First-principles data

B2GP-PLYP-D3(BJ)//ωB97X-D3(BJ) run on GeF2(OH)⁺ + OH + 2e⁻ channel in electron ionization of gas-phase GeF2(OH)2 (remark: not checked against measurements) finished: thermodynamic energy threshold E_thr at 0 K = 13.63 eV
B2GP-PLYP-D3(BJ)//ωB97X-D3(BJ) run on dissociation of an isolated HfCl3(NiPr2) molecule into HfCl2(NiPr2) and Cl⁻ upon capture of a free electron (remark: not checked against measurements) finished: thermodynamic energy threshold E_thr at 0 K = 1.94 eV
r²SCAN-D4//ωB97X-D3(BJ) run on gas-phase reaction e + SnF(OH)2 → OH⁺ + SnF(OH) + 2e (remark: not checked against measurements) finished: thermodynamic energy threshold E_thr at 0 K = 14.78 eV
ωB97M-V//ωB97X-D3(BJ) run on C2HF⁻ + H fragmentation pathway of electron attachment to an isolated CHF=CH molecule, parent molecule: 2-fluorovinyl radical (remark: not checked against measurements) finished: thermodynamic energy threshold E_thr at 0 K = 2.32 eV
CCSD(T)//ωB97X-D3(BJ) run on the gas-phase ion-pair formation e⁻ + SiCl3(NH3) → SiCl3⁻ + NH3⁺ + e⁻ (remark: not checked against measurements) finished: thermodynamic energy threshold E_thr at 0 K = 7.49 eV
r²SCAN-D4//ωB97X-D3(BJ) run on dissociative electron ionisation of an isolated CH4 molecule giving neutral CH3, H⁺ and 2 outgoing electrons finished: thermodynamic energy threshold E_thr at 0 K = 17.86 eV
PBE0-D3(BJ)//ωB97X-D3(BJ) run on gas-phase dissociative electron attachment e⁻ + SiF3(StBu) → SiF3⁻ + StBu (remark: not checked against measurements) finished: thermodynamic energy threshold E_thr at 0 K = 1.66 eV
B2GP-PLYP-D3(BJ)//ωB97X-D3(BJ) run on the gas-phase ion-pair formation e⁻ + SiHBrI → SiHBr⁺ + I⁻ + e⁻ (remark: not checked against measurements) finished: thermodynamic energy threshold E_thr at 0 K = 7.93 eV
ωB97M-V//ωB97X-D3(BJ) run on dissociative (e,2e) reaction of gas-phase TiCl3(OCH2CF3) leading to neutral TiCl3 and structurally rearranged OCH2CF3⁺ (remark: not checked against measurements) finished: thermodynamic energy threshold E_thr at 0 K = 11.57 eV
B2GP-PLYP-D3(BJ)//ωB97X-D3(BJ) run on dissociative electron attachment to gas-phase MoOCl(OH) yielding MoO(OH)⁻ + Cl (remark: not checked against measurements) finished: thermodynamic energy threshold E_thr at 0 K = 3.37 eV
PBE0-D3(BJ)//ωB97X-D3(BJ) run on gas-phase dissociative ionization e⁻ + CuCl(PMe3) → CuCl⁺ + PMe3 + 2 e⁻ (remark: not checked against measurements) finished: thermodynamic energy threshold E_thr at 0 K = 12.29 eV
PBE0-D3(BJ)//ωB97X-D3(BJ) run on dissociation of an isolated WF3(OH) molecule into WF2(OH) and F⁻ upon capture of a free electron (remark: not checked against measurements; a ground state's spin is unsure) finished: thermodynamic energy threshold E_thr at 0 K = 2.05 eV
ωB97M-V//ωB97X-D3(BJ) run on the gas-phase dissociative ionization e⁻ + Ir(thd) → Ir⁺ + thd + 2 e⁻, thd: 2,2,6,6-tetramethyl-3,5-heptanedionato (remark: not checked against measurements; includes a large, rough spin-orbit shift; a ground state's spin is unsure) finished: thermodynamic energy threshold E_thr at 0 K = 12.06 eV
r²SCAN-D4//ωB97X-D3(BJ) run on gas-phase dissociative ionization e⁻ + n-Si4H10 → SiH3SiHSiH2SiH3 + H⁺ + 2 e⁻, parent molecule: tetrasilane (remark: not checked against measurements) finished: thermodynamic energy threshold E_thr at 0 K = 17.06 eV
ωB97M-V//ωB97X-D3(BJ) run on gas-phase dissociative ionization e⁻ + MoCp2(OH)2 → MoCp(OH)2⁺ + Cp + 2 e⁻ (remark: not checked against measurements; a ground state's spin is unsure) finished: thermodynamic energy threshold E_thr at 0 K = 8.55 eV
r²SCAN-D4//ωB97X-D3(BJ) run on gas-phase dissociative ionization e⁻ + Ir(C5Me5)(cod) → Ir(C5Me5)⁺ + cod + 2 e⁻, cod: 1,5-cyclooctadiene (remark: not checked against measurements) finished: thermodynamic energy threshold E_thr at 0 K = 10.84 eV